Computed values

formula & symmetry & case & method & remark & result \\
\hline
B6Ge & No. 166 & - & r2SCAN & - & density of states within about 0.4 eV of the Fermi level 0.108 states/eV per atom \\
WVSiGe & No. 25 & - & r2SCAN & - & density 9.569 g/cm³; mean distance to the nearest neighbour 2.534 Å; lattice constant a 3.097 Å; lattice constant b 7.458 Å; lattice constant c 5.040 Å; mean distance from the V site to its 12 nearest neighbours 2.775 Å \\
L10 MnPd & P4/mmm & +3% uniaxial strain along [001], other dimensions held & HSE06 & - & calculated band gap 0.0 eV \\
SnWSe2Te2 & No. 156 & - & SCAN & - & density of states within about 0.2 eV of the Fermi level 0.260 states/eV per atom \\
Zr2TiTe6 & No. 164 & - & rVV10 & - & elastic constant C33 45.56 GPa; elastic constant C44 15.44 GPa; Poisson's ratio (Hill average) 0.244 \\
WIr2 & Cmcm & - & r2SCAN & - & formation energy -0.3 eV/atom \\
ordered Rb0.5K1.5N2F & No. 8 & at 15 GPa & r2SCAN+SOC & - & density of states within about 0.2 eV of the Fermi level 0.326 states/eV per atom \\
PdCu5 & No. 65 & - & PBEsol & - & volume 12 Å³/atom \\
WMoSi4C6 & P3m1 & - & r2SCAN & - & formation energy 0.1 eV/atom \\
WTaNb2C2 & P3m1 & - & r2SCAN & - & density 11.71 g/cm³; mean distance to the nearest neighbour 2.167 Å; lattice constant a 3.111 Å; lattice constant c 9.727 Å; mean distance from the W site to its 3 nearest neighbours 2.132 Å \\
Ba2Mg2CuAg & No. 74 & - & PET-MAD-S 1.6 (machine-learned potential) & - & formation energy -0.1 eV/atom \\
Au3SF2 & No. 71 & uniaxial [100] strain of +2.4% & r2SCAN+D3(BJ) & without LO-TO splitting & highest zone-center phonon frequency 353 cm-1 \\
ordered K0.5Na0.5MgAs & No. 99 & - & PBEsol & - & bulk modulus 31 GPa \\
Ti2FeIr2PdAl2 & No. 115 & - & HSEsol & - & calculated band gap 0.0 eV \\
MgHfZn4 & P6/mmm & - & PBEsol & - & elastic constant C33 129.8 GPa; elastic constant C44 33.13 GPa; Drude plasma energy (mean over directions) 5.515 eV; Drude plasma energy (in the basal plane) 5.356 eV; Drude plasma energy (along c) 5.822 eV; resistivity times mean free path, ρλ (mean over directions) 13.23 10⁻¹⁶ Ω m² \\
CsLaTe2 & No. 166 & - & PET-MAD-S 1.6 (machine-learned potential) & - & bulk modulus 24 GPa \\